| Compound | Symmetry | Case | Theory | Remark | Result |
|---|---|---|---|---|---|
| SiC | P6₃mc | substitutional Nb on the Si site at the C core of the basal 90° Shockley partial dislocation, 4H polytype, Burgers vector 1/3⟨1-100⟩, line along ⟨11-20⟩, glide plane (0001), core structure: glide set, with the single-period reconstruction, one defect per 12.3 Å of line | HSE06 on r2SCAN geometries | the same calculation in r2SCAN missed its lab check in Si | E_b to the dislocation (E_b > 0 attractive), E_F − E_VBM = 0.51 eV 1.48 eV; E_b to the dislocation (E_b > 0 attractive), E_F − E_VBM = 2.61 eV 3.02 eV |
| Si | Fd-3m | Pt on Si's site at the 90° Shockley partial, Burgers vector 1/6⟨112⟩, line along ⟨110⟩, glide plane (111), core structure: glide set, with the single-period reconstruction, one defect per 15.4 Å of line | dielectric-dependent r2SCAN hybrid on r2SCAN geometries | the same calculation in r2SCAN missed its lab check | dislocation binding energy of the defect with charge 0, positive if attractive 1.61 eV |
| Ge | Fd-3m | Fe on Ge's site at the 30° Shockley partial, Burgers vector 1/6⟨112⟩, line along ⟨110⟩, glide plane (111), core structure: glide set, with its core atoms paired along the line, one defect per 16.1 Å of line | r²SCAN | this method missed its lab check in Si | dislocation binding energy of the defect with charge -1, positive if attractive 0.62 eV |
| GaAs | F-43m | C_Ga at the As core of the vacancy-type Frank partial, b = 1/3⟨111⟩, line direction ⟨110⟩, stacking fault on (111), lowest-energy core structure found, one defect per 16.0 Å of dislocation line | r²SCAN | this method missed its lab check in Si; the clean core has a lower form, which was corrected for | E_b to the dislocation (E_b > 0 attractive), E_F − E_VBM = 0.09 eV 1.03 eV; E_b to the dislocation (E_b > 0 attractive), E_F − E_VBM = 0.85 eV 1.69 eV |
| GaN | P63mc | interstitial Be at the threading edge (a-type) dislocation, Burgers vector 1/3⟨11-20⟩, line along [0001], glide plane (1-100), core structure: 8 ring, one defect per 10.4 Å of line | HSE06 on r2SCAN geometries | the same calculation in r2SCAN missed its lab check in Si; the clean core has a lower form, which was corrected for; the core shifts or is rebuilt, so it depends on the defects' spacing | binding energy to the dislocation (positive = attractive) for a mid-gap Fermi level, charge state 0 at the core and +2 in the bulk 4.23 eV; dislocation binding energy of the defect with charge +2, positive if attractive 3.36 eV |